First-principles data

We ran RS-DDH on KSrRhF6 in P312, #149 (+1.5% biaxial strain parallel to (11-20)) and found that its theoretical band-gap energy is 7.36 eV.
We ran LDA on Ba2AuTlO4 in P4/mmm, #123 (lattice fixed to that of Ba2AuInO4) and found that its density of states within about 0.2 eV of the Fermi energy is 0.038 states/eV per atom.
When YVN2 in R-3m is calculated with optB88-vdW, the theoretical band-gap energy is 0.00 eV.
When Cd3HgS2Te2 in P3m1 is calculated with r2SCAN+rVV10+SOC, the ΔEf is -0.52 eV per atom.
When MgGeN2 in I-42d is calculated with LDA, the bulk modulus is 168 GPa.
We ran PBEsol+DMFT on Ta2TiV2N5 in P3m1, #156 and found that its highest long-lived on-site d-electron moment in the paramagnetic (PM) phase is 0.215 μ_B, its largest instantaneous d-shell moment m_inst is 1.685 μ_B and its quasiparticle mass enhancement factor m*/mb is 1.226.
We ran rVV10 on BAl4N2As3 in I-4m2, #119 and found that its density of states within about 0.2 eV of the Fermi energy is 0.205 states/eV per atom.
We ran MS0 on Ti2Cd in I4/mmm, #139 (lattice fixed to that of Ti2Zn) and found that its density of states within about 0.2 eV of the Fermi energy is 0.774 states/eV per atom and its ⟨vF⟩ is 3.115 10⁵ m/s.